We ran r²SCAN+rVV10 on a slab model of the orthorhombic Pca21 Hf<sub>0.5</sub>Zr<sub>0.5</sub>O<sub>2</sub> (111) surface (free-standing, 5 cation layers) (polar axis: c, cation order: alternating Hf/Zr planes, biaxial strain: +3%, adsorbates: none) (remark: not checked against measurements) and found that its polar displacement in the film's middle as a share of the bulk's (along the bulk's direction) is 72 %, its polar displacement of the cations relative to the anions in the film's middle (in-plane magnitude) is 0.177 Å and its polar displacement of the cations relative to the anions in the film's middle (toward the positive face) is 0.041 Å.